DFT results

rocksalt magnesium oxide, Pd-on-Mg substitution, charge state +2; r²SCAN; displacement of Pd from the lattice site 0.00 Å